DFT results

Formula & Case & Functional & Remark & Thermochemical threshold energy at 0 K [eV] \\
\hline
gas-phase electron-impact dissociative ionization e + B(SiH$_{3}$)$_{2}$ → B(SiH$_{3}$)⁺ + SiH$_{3}$ + 2e & - & r2SCAN-D4//ωB97X-D3(BJ) & not checked against measurements & 11.53 \\
gas-phase dipolar dissociation SiH$_{3}$(NC$_{4}$H$_{8}$) + e⁻ → SiH$_{3}$⁻ + NC$_{4}$H$_{8}$⁺ (rearranged) + e⁻ & ligand: pyrrolidino & B2GP-PLYP-D3(BJ)//ωB97X-D3(BJ) & not checked against measurements & 7.71 \\
gas-phase DEA reaction CH$_{2}$BrI + e⁻ → CHBrI + H⁻ & - & r2SCAN-D4//ωB97X-D3(BJ) & not checked against measurements & 3.19 \\
the gas-phase dissociative electron attachment e⁻ + NiOCl → NiCl⁻ + O & - & r2SCAN-D4//ωB97X-D3(BJ) & not checked against measurements; a ground state's spin is unsure & 2.63 \\